Computed values

Within PBEsol, Ag3Br2I (space group I4/mmm) (remark: without LO-TO splitting) is found to have a highest phonon wavenumber at q = 0 (without LO–TO splitting) of 127 cm-1. Within PBE, NaAu2CdGe2 (space group Imm2) (remark: without LO-TO splitting) is found to have a highest phonon wavenumber at q = 0 (without LO–TO splitting) of 199 cm-1. Within PET-OMat-S (machine-learned potential), Zr2NiZnAl2 (space group C2/m) (remark: without LO-TO splitting) is found to have a highest phonon wavenumber at q = 0 (without LO–TO splitting) of 363 cm-1. Within PET-OMat-S (machine-learned potential), ordered In0.4Ga0.2Al0.4P (space group Cm) (remark: without LO-TO splitting) is found to have a highest phonon wavenumber at q = 0 (without LO–TO splitting) of 423 cm-1.